clean C54-TiSi2(001) slab, surface Ti atom (bonded to H and 8 Si; level with the adsorbate-free surface's top heavy atom) beside reacted HBr (split into Br (on Ti) and H (on Si and Ti)), adsorption density 0.64 nm⁻² by PBEsol ΔSCF on r2SCAN+rVV10 geometries (remark: its lab check passed, but had no case like this; the thin slab distorts; the surface is metastable, as it has a lower form; its calibration, in a metal, may not carry over; other products may be lower) => Ti 2p3/2 core-level binding energy relative to EF (calibrated against one experimental peak) 453.83 eV
amorphous HfO2 film with TiN(001) top and bottom electrodes and 5.2 × 10¹⁴ cm⁻² of extra oxygen, Ti atom (bonded to 5 N at 1.94 to 2.12 Å; 4.1 Å from the defect's centre; 0.3 Å into the electrode from the electrode's outer plane) at H on O's site (2.6 Å into the amorphous HfO2 from the electrode's outer plane) in a stack by LAK ΔSCF on r2SCAN geometries (remark: atoms' shifts narrowly missed their lab check; one small model of the interface; the stack has a lower, rebuilt form; atoms move off their sites) => Ti 2p3/2 core-level binding energy referenced to EF and calibrated against one experimental peak 455.24 eV, Ti 2p XPS chemical shift from the mean line of the electrode interior in the defect-free stack 0.31 eV
bare, unpassivated (100) TiN, surface Ti atom (bonded to 5 N, and to N of the adsorbate; 0.2 Å below the adsorbate-free surface's top heavy atom) beside reacted trisilylamine (rearranged), adsorption density 0.86 nm⁻² by PBEsol ΔSCF on r2SCAN+rVV10 geometries (remark: its lab check passed, but had no case like this; its calibration, in a metal, may not carry over; other products may be lower) => Ti 2p3/2 core-level binding energy relative to EF (calibrated against one experimental peak) 454.62 eV
clean anatase TiO2(101) surface, surface Ti atom (bonded to 5 O, and to Cl of the adsorbate; 0.7 Å below the adsorbate-free surface's top heavy atom) beside intact adsorbed MoO2Cl2, adsorption density 0.86 nm⁻² by r2SCAN ΔSCF on r2SCAN+rVV10 geometries (remark: its lab check passed, but had no case like this; partly dissociated, with a bond stretched by over 18%; its calibration, in a metal, may not carry over; less sure for a transition metal in a compound) => Ti 2p3/2 binding energy (referenced to the vacuum level of the adsorbate-free surface, calibrated to one measured line) 463.55 eV
amorphous Al2O3 film with TiN(001) top and bottom electrodes and 5.2 × 10¹⁴ cm⁻² of extra oxygen, Ti atom (bonded to 6 O at 1.89 to 2.21 Å and 1 N at 2.16 Å; bonded to the added O; 2.0 Å into the amorphous Al2O3 from the electrode's outer plane) at interstitial O (2.1 Å into the amorphous Al2O3 from the electrode's outer plane) in a stack by LAK ΔSCF on r2SCAN geometries (remark: atoms' shifts narrowly missed their lab check; one small model of the interface; the stack has a lower, rebuilt form; includes a wider rearrangement of the stack; atoms move off their sites; a final state screened by an electron from the metal, up to 1 eV under the poorly screened one) => Ti 2p3/2 core-level binding energy referenced to EF and calibrated against one experimental peak 456.57 eV, Ti 2p XPS chemical shift from the mean line of the electrode interior in the defect-free stack 1.65 eV
pristine Ir(111), Ti atom (bonded to 4 N, and to Ir of the surface) of intact adsorbed Ti(NMe2)4, adsorption density 0.98 nm⁻² by r2SCAN ΔSCF on r2SCAN+rVV10 geometries (remark: its lab check passed, but had no case like this; its calibration, in a metal, may not carry over; less sure for a transition metal in a compound) => Ti 2p3/2 core-level binding energy relative to EF (calibrated against one experimental peak) 455.21 eV
hydroxylated α-Al2O3(0001), with 15.3 bridging OH per nm², Ti atom (in Cl3Ti; bonded to 3 Cl, and to 3 O of the surface) of the adsorbed product of the step O-H* + TiCl4 → O-TiCl3* + HCl, coverage 0.73 per nm² by r2SCAN ΔSCF on r2SCAN+rVV10 geometries (remark: its lab check passed, but had no case like this; its calibration, in a metal, may not carry over; the product may have lower forms; less sure, as electrons probably drifted into a level that the hole pulls down; less sure for a transition metal in a compound) => Ti 2p3/2 binding energy (referenced to the vacuum level of the adsorbate-free surface, calibrated to one measured line) 462.00 eV
(0001) face of ruthenium with 25% of its hcp hollows filled by oxygen in a 2×2 superstructure, Ti atom (bonded to 4 N, and to O of the surface) of intact adsorbed Ti(NMe2)4, adsorption density 0.99 nm⁻² by PBEsol ΔSCF on r2SCAN+rVV10 geometries (remark: its lab check passed, but had no case like this; its calibration, in a metal, may not carry over; less sure for a transition metal in a compound) => Ti 2p3/2 core-level binding energy relative to EF (calibrated against one experimental peak) 455.26 eV
amorphous SiO2 film with TiN(001) top and bottom electrodes and 1.7 × 10¹⁴ cm⁻² of extra oxygen, Ti atom (bonded to 1 O at 2.00 Å and 5 N at 2.08 to 2.28 Å; in the electrode's outer plane) in a stack by r2SCAN ΔSCF (remark: atoms' shifts narrowly missed their lab check; one small model of the interface) => Ti 2p3/2 core-level binding energy referenced to EF and calibrated against one experimental peak 455.88 eV, Ti 2p BE shift vs. the electrode-interior average 0.79 eV
amorphous Si3N4 with 4.3 NH2 and 4.3 NH per nm², Ti atom (bonded to 4 N, and to N of the surface) of intact adsorbed Ti(NMe2)4, coverage 0.86 per nm² by HSE06 ΔSCF on r2SCAN+rVV10 geometries (remark: its lab check passed, but had no case like this; one small patch, and a learned potential made the glass; the surface is metastable, as it has a lower form; partly dissociated, with a bond stretched by over 18%; its calibration, in a metal, may not carry over; a bond of the surface opens; less sure, as electrons probably drifted into a level that the hole pulls down; less sure for a transition metal in a compound) => Ti 2p3/2 binding energy (referenced to the vacuum level of the adsorbate-free surface, calibrated to one measured line) 460.38 eV
orthorhombic Hf0.5Zr0.5O2 thin film between (111)-oriented TiN electrodes, with 5.6 additional oxygen atoms per square nanometer, Ti atom (bonded to 2 O at 1.92 to 2.60 Å and 3 N at 2.03 to 2.04 Å; in the electrode's outer plane that the polarization points away from) in a stack by PBEsol ΔSCF on r2SCAN geometries (remark: atoms' shifts narrowly missed their lab check; one small model of the interface; the oxide has a head-to-head domain wall) => Ti 2p3/2 core-level binding energy referenced to EF and calibrated against one experimental peak 455.25 eV, Ti 2p BE shift vs. the electrode-interior average -0.35 eV, initial-state contribution to the Ti 2p core-level shift relative to the mean line inside the electrode -0.32 eV, Ti 2p final-state shift (screening part only) relative to the electrode-interior mean -0.03 eV
amorphous ZrO2 film with TiN(001) top and bottom electrodes and 5.2 × 10¹⁴ cm⁻² of extra oxygen, Ti atom (bonded to 1 O at 1.83 Å and 5 N at 2.12 to 2.33 Å; in the electrode's outer plane) in a stack by PBEsol ΔSCF on r2SCAN geometries (remark: atoms' shifts narrowly missed their lab check; one small model of the interface) => Ti 2p3/2 core-level binding energy referenced to EF and calibrated against one experimental peak 456.38 eV, Ti 2p BE shift vs. the electrode-interior average 0.85 eV, initial-state contribution to the Ti 2p core-level shift relative to the mean line inside the electrode 0.63 eV, Ti 2p final-state shift (screening part only) relative to the electrode-interior mean 0.22 eV
amorphous HfO2 layer between (001)-oriented Ti3AlC electrodes, Ti atom (bonded to 1 O at 1.95 Å, 1 C at 2.06 Å and 4 Al at 2.79 to 3.04 Å; in the electrode's outer plane) in a stack by r2SCAN ΔSCF (remark: atoms' shifts narrowly missed their lab check; one small model of the interface; the stack's own moments are left out) => Ti 2p3/2 core-level binding energy referenced to EF and calibrated against one experimental peak 454.54 eV, Ti 2p BE shift vs. the electrode-interior average 0.32 eV
bare TiC(100) by RPBE ΔSCF on r2SCAN+rVV10 geometries (remark: its lab check passed, but had no case like this; its calibration, in a metal, may not carry over) => bulk Ti 2p3/2 binding energy (interior line, referenced to the Fermi level, calibrated to one measured line) 454.32 eV
amorphous HfO2/amorphous SiO2 heterostructure, added Ti atom (bonded to 5 O at 2.02 to 2.32 Å and 1 Si at 2.67 Å; at the interface) at Ti on Hf's site (charge -3; spin moment 1 μB; at the interface) in a stack by PBEsol ΔSCF on HSE06 geometries (remark: atoms' shifts narrowly missed their lab check; one small model of the interface; the mean of any spin-split line; includes a wider rearrangement of the stack; atoms move off their sites) => ECL(Ti 2p3/2) − E_VBM(a-HfO2) on a binding-energy scale calibrated to one measured line 454.56 eV
gaseous tetrakis(dimethylamido)titanium (Ti(NMe2)4), Ti atom (bonded to 4 N), isolated molecule by RPBE ΔSCF on r2SCAN+rVV10 geometries (remark: its calibration, in a metal, may not carry over; less sure for a transition metal in a compound) => vacuum-referenced Ti 2p3/2 core-level binding energy calibrated against one experimental peak 460.40 eV
MIM capacitor with TiN(001) electrodes, amorphous HfO2 and amorphous SiO2 dielectrics and 1.7 added O per nm², Ti atom (bonded to 5 N at 2.08 to 2.15 Å and 1 O at 2.14 Å; bonded to the added O; 2.1 Å into the electrode from the electrode's outer plane against the amorphous SiO2) at O on N's site (4.2 Å into the electrode from the electrode's outer plane against the amorphous HfO2) in a stack by PBEsol ΔSCF on r2SCAN geometries (remark: atoms' shifts narrowly missed their lab check; one small model of the interface) => Ti 2p3/2 core-level binding energy referenced to EF and calibrated against one experimental peak 455.44 eV, Ti 2p XPS chemical shift from the mean line of the electrode interior in the defect-free stack -0.13 eV, initial-state contribution to the Ti 2p core-level shift relative to the mean line position inside the electrode without the defect -0.08 eV, core-hole relaxation part of the Ti 2p chemical shift with respect to the average line inside the electrode in the pristine structure -0.05 eV
gaseous trimethoxo(pentamethylcyclopentadienyl)titanium (Ti(C5Me5)(OMe)3), Ti atom (bonded to 3 O and 5 C), gas phase, single molecule by PBEsol ΔSCF on r2SCAN+rVV10 geometries (remark: its calibration, in a metal, may not carry over; less sure for a transition metal in a compound) => vacuum-referenced Ti 2p3/2 core-level binding energy calibrated against one experimental peak 461.24 eV